DFT results

Formula	Symmetry	Case	Method	Formation energy [eV/atom]
AgSi$_3$As$_5$	P2/c	-	r²SCAN+rVV10	0.00
Co2PdIn2	I4/mmm	-	r²SCAN	-0.01
Ag$_2$Zn$_3$SiAs$_4$	Pbca	-	r²SCAN+rVV10	-0.01
Li$_3$In$_2$Se$_4$F	Cm	-	r²SCAN	-1.44
Ag3B2	P4/mbm	-	r²SCAN	0.62
BaMnSc2S5	Pnnm	-	r²SCAN+U+rVV10	-2.06
ordered Ga$_{1.5}$Al$_{0.5}$O$_3$	C2	-	r²SCAN	-2.37
Lu2In3P5	P3m1	-	r²SCAN+rVV10	-0.89
delafossite silver aluminum oxide	R$\bar{3}$m	non-spin-polarized	r²SCAN	-2.18
Mn$_7$W$_2$N$_9$ (manganese tungsten nitride)	C2	-	r²SCAN	-0.60
AlMo3O6	C2/m	-	r²SCAN	-2.07
La$_2$NiO$_5$ (lanthanum nickel oxide)	P2$_1$	-	r²SCAN+U	-2.70